{"compound": "ZnO", "space_group": "F-43m", "system": "temperature: 300", "observed": "ZnO (P63mc): thermal conductivity 54 W/(m K) (single crystal, along c, 300 K)", "method": "r2SCAN", "lattice thermal conductivity κL in the c direction at 300 K from the phonon BTE with the r2SCAN functional [W/m·K]": 53.03}